Simulation summary

monoclinic HfO2(-111) surface, hydroxylated to 2.3 terminal OH nm⁻² and 2.3 bridging OH nm⁻², with 2.3 H2O nm⁻², reaction O-H* + Ti(OiPr)4 → O-Ti(OiPr)3* + iPrOH (first ligand exchange), surface cell area 1.31 nm² | HSE06-D3(BJ)//r²SCAN+rVV10 (remark: not checked against measurements; includes a rearrangement after desorption) | energy required to desorb the gaseous product: -0.11 eV
a-SiO2 with 2.1 OSiMe3/nm² and 2.1 OH/nm², etch step (*O)3Si(OSi(CH3)3) + HF(g) + HF(g) → (*O)2SiF(OSi(CH3)3) + *OH + HF(g) (HF breaking the Si-O back bond, with a second HF as the proton's relay), reaction site: Si, initial bonds to O: 1.60, 1.60, 1.66 and 1.66 Å, bond broken: 1.66 Å, cell area: 1.45 nm² | r²SCAN+rVV10 (remark: not checked against measurements; a better way to the gas may need less; one patch of a glass that a learned potential made; one site of one small amorphous model; the reference surface relaxed to a lower form) | E_des of the gaseous product: 0.57 eV
Cl:Si(001)-2×1, reaction P(SiH3)3(g) + Cl* → P(SiH3)2* + SiH3Cl(g) (exchange with a surface group; the two bonds swap partners) at a surface Si atom, 2.36 nm² surface cell | rev-vdW-DF2//r²SCAN+rVV10 (remark: not checked against measurements; includes a rearrangement after desorption) | ΔE_des (gaseous product): -0.27 eV
Nb(110) + 3.3 F nm⁻² (terrace), etch step *NbF + *F → NbF2(g) (the Nb is an adatom, and takes F from the terrace), surface unit cell of 1.23 nm² | r²SCAN+rVV10 (remark: not checked against measurements; the open-shell product is less sure) | E_des(product): 4.55 eV
otherwise clean GaAs(001) c(4x4)α, reaction C(CH3)3* → H* + CH2C(CH3)2(g) (β-hydride elimination; the group's β H atom goes to a surface Ga atom that is two bonds from its site) at the two atoms of one dimer (Ga-C(CH3)3 and bare As), at the center dimer of a dimer block, 1.28 nm² supercell | HSE06-D3(BJ)//r²SCAN+rVV10 (remark: not checked against measurements) | energy required to desorb the gaseous product: 1.12 eV
bare AlN(10-10), etch step *NH2 + *NH → *N + NH3(g) (NH3 forming from NH2 and a neighbouring NH; once the site has reacted with 3 HBr), 0.93 nm² cell | HSE06-D3(BJ)//r²SCAN+rVV10 (remark: not checked against measurements; a better way to the gas may need less) | E_des of the gaseous product: 1.64 eV
adsorbate-free (1-102) surface of alpha-phase Al2O3, etch step *OH + *OH → *O + H2O(g) (H2O forming from OH and a neighbouring OH; once the site has reacted with 2 HCl), 1.22 nm² supercell | rev-vdW-DF2//r²SCAN+rVV10 (remark: not checked against measurements; a better way to the gas may need less) | E_des of the gaseous product: 2.32 eV
H-terminated Ge(111) with one H per top-layer Ge atom, etch step (*Ge)SiBr3 + Br(g) → *Ge• + SiBr4(g) (Br• breaking the last Si-Ge back bond, from the Si side), surface unit cell of 1.25 nm² | HSE06-D3(BJ)//r²SCAN+rVV10 (remark: not checked against measurements; its electronic state is in doubt) | E_des(product): 0.56 eV
a-Si3N4 with 4.3 NH2/nm² and 4.3 NH/nm², etch step (*N)3Si(NH2) + HF(g) + NH3(g) → (*N)2SiF(NH2) + *NH + NH3(g) (HF breaking the Si-N back bond, with NH3 as the proton's relay), reaction site: Si, initial bonds to N: 1.73, 1.73, 1.79 and 1.79 Å, bond broken: 1.79 Å, cell area: 1.16 nm² | r²SCAN+rVV10 (remark: not checked against measurements; a better way to the gas may need less; its edge-sharing tetrahedra may be unusually reactive; one patch of a glass that a learned potential made; one site of one small amorphous model; other bonds change too; the product has a lower form; the surface is metastable, as it has a lower form) | E_des of the gaseous product: 0.35 eV
Ni(111) + 4.8 Br nm⁻² (terrace), etch step *NiBr + *Br → NiBr2(g) (the Ni is an adatom, and takes Br from the terrace), surface unit cell of 0.83 nm² | RPBE//r²SCAN+rVV10 (remark: not checked against measurements; the open-shell product is less sure) | E_des(product): 1.45 eV
GaP (110) surface, no adsorbates, etch step *Ga + *PH2 + HCl(g) → *Ga-Cl + PH3(g) (HCl turning PH2 into PH3; once the site has reacted with 2 HCl), surface unit cell of 1.25 nm² | ωB97M-V//r²SCAN+rVV10 (remark: not checked against measurements; a better way to the gas may need less) | E_des(product): 1.01 eV
adsorbate-free m-ZrO2(-111), etch step *OH + *OH → *O + H2O(g) (H2O forming from OH and a neighbouring OH; once the site has reacted with 2 HF), surface unit cell of 1.33 nm² | RPBE//r²SCAN+rVV10 (remark: not checked against measurements; a better way to the gas may need less) | E_des(product): 0.92 eV
ZrN (100) surface, no adsorbates, etch step *Zr + *NH2 + HF(g) → *Zr-F + NH3(g) (HF turning NH2 into NH3; once the site has reacted with 2 HF), surface unit cell of 1.36 nm² | rev-vdW-DF2//r²SCAN+rVV10 (remark: not checked against measurements; a better way to the gas may need less) | E_des(product): 1.62 eV
α-AlF3(01-12) at its fivefold site, ligand transfer F* + SiHCl(CH3)2 → H* + SiFCl(CH3)2, which hands H to a top Al atom (originally bonded to 5 F), 1.92 nm² cell | rev-vdW-DF2//r²SCAN+rVV10 (remark: not checked against measurements; includes a rearrangement after desorption) | E_des(product): -0.19 eV